Within PW91, orthorhombic HfZrGeSiS₂ [Pmm2] (1 + 1 superlattice) (remark: doubtful: it includes the strain energy of another functional's geometry) is found to have an enthalpy of formation of -1.15 eV/atom.

Fe4CoNiPt2 [Pmmm] (1 + 1 superlattice) was studied in DFT (PBEsol) (remark: doubtful), where its magnetic moment per atom equals 1.70 μ_B/atom.

CoPdNi2 [P2/m] was studied in DFT (PBEsol), where its enthalpy of formation equals 0.08 eV/atom.

monoclinic HfSnGeSiO₈ [P2] (2 + 2 superlattice) was studied in MACE-MPA-0 (machine-learned potential), where its compression modulus equals 203 GPa.